DFT results

With GLLB-SC, we obtain for MoS4Se4W3 (space group P3m1) ((0001) biaxial strain, ε∥ = -3%, ε⊥ = 0) (remark: doubtful) an orientationally averaged effective hole mass (harmonic average) of 0.782 m₀.

Calculations on Ge3As4 (space group P31c) with r²SCAN yield an orientationally averaged effective hole mass (harmonic average) of 0.467 m₀.

Calculations on AlCdInO4 (space group R3m) (+0.75% isotropic strain within the (0001) plane) with LAK (remark: doubtful) yield an orientationally averaged effective hole mass (harmonic average) of 3.462 m₀.

Calculations on Ba2O6PbZr (space group Fm-3m) (+0.75% isotropic strain within the (111) plane) with r²SCAN (remark: doubtful) yield an orientationally averaged effective hole mass (harmonic average) of 1.313 m₀.

With PBEsol, we obtain for HfLi8O6 (space group R-3) ((0001) biaxial strain, ε∥ = +2%, ε⊥ = 0) an orientationally averaged effective hole mass (harmonic average) of 1.213 m₀, a strain-induced change in total energy of 5.204 meV per atom and an average in-plane normal stress (+ tensile, − compressive) of 4.460 GPa.

Calculations on alpha-PbO2-type titania with PBEsol yield an orientationally averaged effective hole mass (harmonic average) of 1.515 m₀, a VRH shear modulus G of 88.05 GPa, an E_Hill of 233.5 GPa, an isotropic Poisson ratio (VRH) of 0.326 and a longitudinal wave velocity of the polycrystalline aggregate of 8.839 km/s. Experimentally, TiO2 (anatase, I41/amd) has a hole mass of 0.8 m_e (298 K). Experimentally, TiO2 (phase not stated) has a Young's modulus of 288 GPa (polycrystal, 298 K). Experimentally, TiO2 (rutile, P42/mnm) has a shear modulus of 109.48 GPa (single crystal, 298 K, Hill average from single-crystal constants, Brillouin scattering), a Poisson's ratio of 0.28 and a longitudinal speed of sound of 9.253 km/s (single crystal, 298 K, Hill average from single-crystal constants, ultrasonic pulse).

With r²SCAN+D3(BJ), we obtain for B4N3P (space group R-3m) (remark: doubtful) an orientationally averaged effective hole mass (harmonic average) of 1.030 m₀.

Calculations on Al4AsSb3 (space group P-43m) with PBEsol yield an orientationally averaged effective hole mass (harmonic average) of 0.176 m₀, a VRH shear modulus G of 31.01 GPa, an E_Hill of 78.84 GPa, an elastic stiffness c11 of 86.09 GPa and an elastic stiffness c12 of 43.06 GPa.

With PBEsol, we obtain for GaPO4 (gallium orthophosphate) (space group C2221) (+0.8% [010] uniaxial strain) an orientationally averaged effective hole mass (harmonic average) of 3.515 m₀, a strain-induced change in total energy of 0.103 meV per atom and a stress along the uniaxial loading direction (positive for tension) of 0.257 GPa.

With r²SCAN, we obtain for Ba5P4 (space group Pnma) (+1.6% [001] uniaxial strain) an orientationally averaged effective hole mass (harmonic average) of 0.790 m₀.

With rev-vdW-DF2, we obtain for InGaS3 (space group C2/m) (+0.5% biaxial strain in the (001) plane) (remark: doubtful) an orientationally averaged effective hole mass (harmonic average) of 1.120 m₀.

With PBEsol, we obtain for MoO6W (space group P4/n) (+1% [100] uniaxial strain) (remark: doubtful) an orientationally averaged effective hole mass (harmonic average) of 6.830 m₀.